First-principles data

| Crystal | Symmetry | Theory | Result |
|---|---|---|---|
| Al2InGaTe4 | I222 | PET-OMat-S (machine-learned potential) | maximum zone-centre vibrational frequency of the computational cell 286.9 cm⁻¹ |
| chalcopyrite ZnSiP2 | I-42d | PBE | maximum zone-centre vibrational frequency of the computational cell 469.9 cm⁻¹ |
| In2Al2As3Sb | Pm | PBEsol | maximum zone-centre vibrational frequency of the computational cell 336.2 cm⁻¹ |
| ordered Hf0.25Zr0.25Ti0.5O2 | I-4 | PBE | maximum zone-centre vibrational frequency of the computational cell 751.5 cm⁻¹ |
| CsRbW4O12 | F-43m | PET-OMAD-S (machine-learned potential) | maximum zone-centre vibrational frequency of the computational cell 814.8 cm⁻¹ |
| GeO2 | P43212 | MACE-MPA-0 (machine-learned potential) | maximum zone-centre vibrational frequency of the computational cell 864.2 cm⁻¹ |
| B2PN | P4/mmm | MACE-MPA-0 (machine-learned potential) | maximum zone-centre vibrational frequency of the computational cell 623.9 cm⁻¹ |
| ordered Ga0.5Al0.5As0.5P0.5 | Pm | PBEsol | maximum zone-centre vibrational frequency of the computational cell 414.8 cm⁻¹; energy relative to the composition-weighted average of GaAlAs2 and GaAlP2 in their Pmn21 forms 7.578 meV/atom |